DFT results

compound & symmetry & method & minimum optical phonon frequency ω_min at the Γ point (imaginary modes negative) [cm⁻¹] \\
\hline
rhombohedral BaPdHgGa & R3m & WC & 71.82 \\